DFT results

Diffusion of interstitial carbon in ferroelectric orthorhombic hafnium dioxide (path: the lowest for long-range travel along one line, charge -2) was studied in r²SCAN (remark: a rival form or path lies close; not checked against measurements), where its ΔP_min, lowest principal value of the transition-state elastic dipole tensor less the orientational average of the ground-state one (P > 0 for expansion) equals -1.6 eV, its intermediate principal value of the saddle-point elastic dipole tensor relative to the orientation-averaged ground state (positive = expansive) equals 4.0 eV and its maximum eigenvalue of the elastic dipole difference P_saddle − ⟨P_gs⟩, with ⟨ ⟩ the average over orientations (positive = expansive) equals 17.6 eV.